{"compound": "Co5Nb3", "space_group": "Cmmm", "method": "DFT (r2SCAN)", "states at the Fermi level per eV per atom of its element (Nb 4d)": 0.58, "states at the Fermi level per eV per atom of its element (Co 3d)": 0.35}
{"compound": "eta-Cu2In", "space_group": "P63/mmc", "method": "DFT (r2SCAN)", "field gradient Vzz (In) [×10²¹ V/m²]": 5.95, "field gradient's asymmetry (In)": 0.00, "quadrupole coupling size (In) [MHz]": 111, "highest NQR line (In) [MHz]": 18.5}
{"compound": "C10H14CoN8O2", "space_group": "C2/m", "method": "r2SCAN+rVV10", "mean Bader charge (Co) [e]": 1.47, "mean Bader charge (C) [e]": 1.13, "mean Bader charge (O) [e]": -1.24, "mean Bader charge (N) [e]": -1.40, "mean Bader charge (H) [e]": 0.07}
{"compound": "RhTaTiW", "space_group": "P4mm", "method": "DFT (r2SCAN)", "states at the Fermi level [per eV per atom]": 0.57}
{"compound": "Ge2La6PSe3", "space_group": "C2/m", "method": "r2SCAN+rVV10", "interband ε2 (3 eV)": 7.7, "interband ε2 (5 eV)": 7.6}
{"compound": "Ba2GdO6Ta", "space_group": "Fm-3m", "method": "DFT (r2SCAN)", "mean Bader basin volume (Ba) [Å³]": 23.4, "mean Bader basin volume (Gd) [Å³]": 13.7, "mean Bader basin volume (Ta) [Å³]": 8.8, "mean Bader basin volume (O) [Å³]": 14.2}
{"compound": "Li2RaMg(PO4)2", "space_group": "P-3", "method": "DFT (r2SCAN)", "volume [Å³/atom]": 12.1}
{"compound": "CrMo3Zr2", "space_group": "R-3m", "method": "DFT (r2SCAN)", "log moment slope with log volume": 2.54, "hydrostatic bulk modulus [GPa]": 169}
{"compound": "Ga2PdPt2Y", "space_group": "P-3m1", "method": "DFT (r2SCAN)", "remark": "metallic, and in good metals electrons carry most of the heat", "bulk over shear modulus": 2.74, "longitudinal sound speed [km/s]": 4.18, "transverse sound speed [km/s]": 2.07, "mean sound speed [km/s]": 2.33, "Debye temperature [K]": 267, "minimum lattice thermal conductivity [W/(m K)]": 0.69}
{"compound": "Ba2Se4Zr", "space_group": "P21/m", "method": "r2SCAN+rVV10", "formation energy [eV/atom]": -2.00}
{"compound": "Pd2PtTa", "space_group": "I-4m2", "method": "DFT (r2SCAN)", "permittivity at 633 nm (ε1)": 15, "permittivity at 633 nm (ε2)": 24}
{"compound": "Ge3Ti2Zn", "space_group": "Amm2", "method": "DFT (r2SCAN)", "resistivity times mean free path along worst axis [×10⁻¹⁶ Ω m²]": 20.1}